First-principles data

Calculations on Ni-vacancy-assisted migration of Ni-site Au in fcc Ni (path: the lowest for long-range travel) with GGA-PBEsol yield a migration barrier of 1.24 eV.
With r²SCAN, we obtain for Cr diffusion via vacancies in trigonal Nb₂N in P3̄1m (on the Nb sublattice, in a pair with one Nb vacancy) (remark: not checked against measurements; activation energies built on it missed their lab check) a migration energy in the (001) plane of 2.80 eV, an upper bound on the migration barrier for three-dimensional diffusion of 3.52 eV and a peak energy of the highest impurity–vacancy exchange step, measured from the most strongly bound impurity–vacancy pair of 2.61 eV.
With RPBE on r2SCAN geometries, we obtain for Pd diffusion via vacancies in cubic NbC in Fm3̄m (on the C sublattice, in a pair with one C vacancy) (remark: not checked against measurements; the ideal crystal is unstable in this method; activation energies built on it missed their lab check) a migration energy for three-dimensional diffusion of 2.82 eV and a peak energy of the highest impurity–vacancy exchange step, measured from the most strongly bound impurity–vacancy pair of 2.35 eV.
Calculations on diffusion of the O self-interstitial along the (01-12) twin boundary in corundum Al2O3 (charge state 0) with GGA-PBEsol (remark: the same calculation in r2SCAN missed its lab check) yield a barrier height for diffusive migration along [21̄1̄0] of 1.59 eV, a barrier height for diffusive migration along [011̄1̄] of 0.54 eV, a minimum migration barrier over directions, relative to the bulk value of -0.56 eV and a migration barrier in the easiest direction minus the bulk's, plus the segregation energy of -1.32 eV.
Calculations on diffusion of the Si vacancy along the coincidence interface of Si-terminated NiSi2(111) with Ta-terminated WC-type TaN(0001) (matched at 7:12 surface cells, rotated by 10.9°, TaN strained by -1% and -1%) with r²SCAN (remark: this method missed its lab check; an idealized interface) yield a barrier height for diffusive migration along [1̄01] of 1.33 eV, a barrier height for diffusive migration along [12̄1] of 1.33 eV, a minimum migration barrier over directions, relative to the bulk value of -0.05 eV and a migration barrier in the easiest direction minus the bulk's, plus the segregation energy of 0.13 eV.
Calculations on Ptᵢ migration in zinc blende BAs (path: the lowest for long-range travel, charge 0) with HSE (remark: not checked against measurements) yield a migration barrier of 1.16 eV, a migration volume (positive if pressure raises the barrier) of 5.6 Å³, a strain derivative of the migration barrier for biaxial strain in the (001) plane (tensile positive), minimum over orientations of -112 meV/%, a dE_m/dε for in-plane biaxial strain, (001) plane (ε > 0 in tension, max. over orientations) of -9 meV/%, a smallest signed change in migration barrier per unit tensile strain over all orientations, uniaxial stress along [110] of -112 meV/% and a max. dE_m/dε over orientations (uniaxial stress ∥ [110], tensile ε > 0) of 103 meV/%.
Calculations on Feᵢ migration in cubic RuSi in Pm3̄m with RPBE on r2SCAN geometries (remark: not checked against measurements) yield a migration energy for three-dimensional diffusion of 0.22 eV and a highest saddle-point energy along the Fe diffusion path relative to bulk Fe of 5.67 eV.
With optB86b-vdW on r2SCAN geometries, we obtain for Ta diffusion via vacancies in hexagonal ZrB₂ in P6/mmm (on the Zr sublattice, in a pair with one Zr vacancy) (remark: not checked against measurements; activation energies built on it missed their lab check) a migration energy in the (001) plane of 6.86 eV, an upper bound on the migration barrier for three-dimensional diffusion of 8.36 eV and a peak energy of the highest impurity–vacancy exchange step, measured from the most strongly bound impurity–vacancy pair of 6.86 eV.
Calculations on diffusion of the interstitial B along the (101)[010] symmetric tilt grain boundary in θ-CuAl2 with RPBE (remark: not checked against measurements; a lower structure of the clean boundary exists) yield a barrier height for diffusive migration along [010] of 1.05 eV, a barrier height for diffusive migration along [1̄01] of 1.05 eV, a minimum migration barrier over directions, relative to the bulk value of 0.79 eV and a migration barrier in the easiest direction minus the bulk's, plus the segregation energy of 0.50 eV.
With r²SCAN, we obtain for diffusion of the pair of substitutional Mn and a vacancy on Al sites along the Σ5 (310)[001] symmetric tilt grain boundary in L12 Al3Sc (remark: not checked against measurements) a barrier height for diffusive migration along [001] of 1.83 eV, a barrier height for diffusive migration along [13̄0] of 3.47 eV, a minimum migration barrier over directions, relative to the bulk value of 0.65 eV and a migration barrier in the easiest direction minus the bulk's, plus the segregation energy of -1.56 eV.
Calculations on Hf diffusion via vacancies in cubic RuAl in Pm3̄m (initial configuration Hf on Ru site plus V(Ru), ground-state pair has Hf shifted to the Al site) with RPBE on r2SCAN geometries (remark: not checked against measurements; an upper bound; activation energies built on it missed their lab check) yield a migration energy for three-dimensional diffusion of 2.45 eV and a peak energy of the highest impurity–vacancy exchange step, measured from the most strongly bound impurity–vacancy pair of 1.68 eV.
With GGA-PBEsol, we obtain for diffusion of the N vacancy along the Σ13 (510)[001] symmetric tilt grain boundary in rock-salt TiN (remark: not checked against measurements) a barrier height for diffusive migration along [001] of 1.63 eV, a barrier height for diffusive migration along [15̄0] of 3.02 eV, a minimum migration barrier over directions, relative to the bulk value of -2.08 eV and a migration barrier in the easiest direction minus the bulk's, plus the segregation energy of -2.14 eV.
Calculations on diffusion of the pair of substitutional Cu and a vacancy on Si sites along the (110) twin boundary in MnP-type NiSi with r²SCAN (remark: not checked against measurements; a path might leave an antisite behind) yield a barrier height for diffusive migration along [001] of 1.68 eV, a barrier height for diffusive migration along [11̄0] of 1.68 eV, a minimum migration barrier over directions, relative to the bulk value of 0.57 eV and a migration barrier in the easiest direction minus the bulk's, plus the segregation energy of -0.77 eV.
Calculations on diffusion of the pair of substitutional S and a vacancy on Ni sites along the Σ7 (321)[-111] symmetric tilt grain boundary in CsCl-type NiAl with RPBE (remark: not checked against measurements) yield a barrier height for diffusive migration along [1̄11] of 1.79 eV, a barrier height for diffusive migration along [14̄5] of 1.94 eV, a minimum migration barrier over directions, relative to the bulk value of -0.69 eV and a migration barrier in the easiest direction minus the bulk's, plus the segregation energy of -2.08 eV.
With RPBE on r2SCAN geometries, we obtain for Na diffusion via vacancies in hexagonal Ti₂AlC in P6₃/mmc (on the Al sublattice, in a pair with one Al vacancy) (remark: not checked against measurements; a structure wasn't relaxed in its final electronic state; activation energies built on it missed their lab check) a migration energy in the (001) plane of 0.77 eV and a peak energy of the highest impurity–vacancy exchange step, measured from the most strongly bound impurity–vacancy pair of 0.38 eV.
Calculations on Pt diffusion via vacancies in tetragonal Ru₂Al₃ in I4/mmm (initial configuration Pt on Al site plus V(Al), ground-state pair has Pt shifted to the Ru site) with optB86b-vdW on r2SCAN geometries (remark: not checked against measurements; an upper bound; activation energies built on it missed their lab check) yield a migration energy in the (001) plane of 1.35 eV, an upper bound on the migration barrier for three-dimensional diffusion of 2.76 eV and a peak energy of the highest impurity–vacancy exchange step, measured from the most strongly bound impurity–vacancy pair of 0.50 eV.
With optB86b-vdW on r2SCAN geometries, we obtain for Pt diffusion via vacancies in orthorhombic IrSi in Pnma (Si-substitutional, in a pair with V_Si, axes chosen so that c > a > b) (remark: not checked against measurements; an upper bound; activation energies built on it missed their lab check) an energy barrier for migration parallel to [010] of 0.76 eV, an upper bound on the migration barrier for three-dimensional diffusion of 1.81 eV and a peak energy of the highest impurity–vacancy exchange step, measured from the most strongly bound impurity–vacancy pair of 0.15 eV.
Calculations on Geᵢ migration in hexagonal Ti₂AlN in P6₃/mmc with optB86b-vdW on r2SCAN geometries (remark: not checked against measurements) yield a migration energy in the (001) plane of 0.14 eV, an upper bound on the migration barrier for three-dimensional diffusion of 6.89 eV and a highest saddle-point energy along the Ge diffusion path relative to bulk Ge of 1.85 eV.
With HSE, we obtain for Auᵢ migration in rock salt MgO (path: the lowest for long-range travel, charge +1) (remark: not checked against measurements) a migration barrier of 0.38 eV, a migration volume (positive if pressure raises the barrier) of 0.3 Å³, a strain derivative of the migration barrier for biaxial strain in the (001) plane (tensile positive), minimum over orientations of -26 meV/%, a dE_m/dε for in-plane biaxial strain, (001) plane (ε > 0 in tension, max. over orientations) of 40 meV/%, a smallest signed change in migration barrier per unit tensile strain over all orientations, uniaxial stress along [110] of -15 meV/% and a max. dE_m/dε over orientations (uniaxial stress ∥ [110], tensile ε > 0) of 38 meV/%.
With optB86b-vdW on r2SCAN geometries, we obtain for La migration by the vacancy mechanism in ScAl in Pm-3m (on Sc's site, paired with a vacancy of Sc) (remark: not checked against measurements; the whole cell distorts, so it may depend on the cell's size; an upper bound; activation energies built on it missed their lab check) a migration energy for three-dimensional diffusion of 1.77 eV and a peak energy of the highest impurity–vacancy exchange step, measured from the most strongly bound impurity–vacancy pair of 1.29 eV.
With r²SCAN, we obtain for diffusion of the W vacancy along the (112)[1-10] symmetric tilt grain boundary in C11b WSi2 (remark: not checked against measurements; may depend on the cell's width) a barrier height for diffusive migration along [111̄] of 4.01 eV, a minimum migration barrier over directions, relative to the bulk value of -2.47 eV and a migration barrier in the easiest direction minus the bulk's, plus the segregation energy of -3.27 eV.
With PBEsol on r2SCAN geometries, we obtain for Sb diffusion via vacancies in cubic NiSi₂ in Fm3̄m (on the Si sublattice, in a pair with one Si vacancy) (remark: not checked against measurements; an upper bound; activation energies built on it missed their lab check) a migration energy for three-dimensional diffusion of 1.43 eV and a peak energy of the highest impurity–vacancy exchange step, measured from the most strongly bound impurity–vacancy pair of 0.97 eV.
Calculations on Feᵢ migration in orthorhombic Si₂N₂O in Cmc2₁ (path: the lowest for long-range travel along one line, charge +2) with r²SCAN (remark: not checked against measurements) yield a migration barrier of 0.64 eV and a migration volume (positive if pressure raises the barrier) of 10.5 Å³.
With HSE, we obtain for Al-vacancy-assisted migration of Al-site Ti in zinc blende AlAs in F4̄3m (path: the lowest for long-range travel, charge -2) (remark: not checked against measurements) a migration barrier of 1.68 eV, a migration volume (positive if pressure raises the barrier) of -4.0 Å³, a strain derivative of the migration barrier for biaxial strain in the (001) plane (tensile positive), minimum over orientations of -16 meV/%, a dE_m/dε for in-plane biaxial strain, (001) plane (ε > 0 in tension, max. over orientations) of 91 meV/%, a smallest signed change in migration barrier per unit tensile strain over all orientations, uniaxial stress along [110] of -24 meV/% and a max. dE_m/dε over orientations (uniaxial stress ∥ [110], tensile ε > 0) of 68 meV/%.
With PBEsol on r2SCAN geometries, we obtain for Sbᵢ migration in hexagonal TaSi₂ in P6₂22 (remark: not checked against measurements) an energy barrier for migration parallel to [001] of 2.43 eV, a migration energy for three-dimensional diffusion of 2.99 eV and a highest saddle-point energy along the Sb diffusion path relative to bulk Sb of 8.12 eV.
Calculations on diffusion of the interstitial H along the coincidence interface of Al3Sc(111) with Ti(0001) (1:4 lattice match, 0° rotation, strains of -1.6% and -1.6% in Ti) with RPBE (remark: the same calculation in r2SCAN missed its lab check; an idealized interface) yield a barrier height for diffusive migration along [101̄] of 0.81 eV, a barrier height for diffusive migration along [1̄21̄] of 0.81 eV, a minimum migration barrier over directions, relative to the bulk value of 0.67 eV and a migration barrier in the easiest direction minus the bulk's, plus the segregation energy of -0.67 eV.